Calculations on ZrFePd2 (I4/mmm) with EAM (force field) yield a cell volume per atom of 15.9 Å3/atom.
Calculations on ScGaN2 (P3m1) with GGA-PBEsol yield a cell volume per atom of 12.8 Å3/atom.
Calculations on ScHfNi4Al2 (P-6m2) with SevenNet-l3i5 (machine-learned potential) yield a cell volume per atom of 14.5 Å3/atom.
With r2SCAN+D3(BJ), we obtain for SOI2 (#14) (at 1 GPa) a cell volume per atom of 28.3 Å3/atom.
With SevenNet-l3i5 (machine-learned potential), we obtain for Hf4MoSi3 (I4/mcm) a cell volume per atom of 17.5 Å3/atom.
With GGA-PBEsol, we obtain for Ga6AlP3As4 (#44) a cell volume per atom of 21.6 Å3/atom.
Calculations on Mo7RhNi2 (P3m1) with GGA-PBEsol yield a cell volume per atom of 14.3 Å3/atom.
Calculations on BaCrMoO6 (#8) with GGA-PBEsol yield a cell volume per atom of 18.4 Å3/atom.
Calculations on FePt2Ni (#123) (-0.75% biaxial strain in the (001) plane) with r²SCAN yield a cell volume per atom of 13.4 Å3/atom.
Calculations on LaCoAs (#109) with GGA-PBEsol yield a cell volume per atom of 19.6 Å3/atom.
With PBEsol+D3(BJ), we obtain for MgCdHgS3 (#20) a cell volume per atom of 23.7 Å3/atom.
Calculations on Zn2Pb2SnSe5 (#139) (at 4 GPa) with GGA-PBEsol yield a cell volume per atom of 22.7 Å3/atom.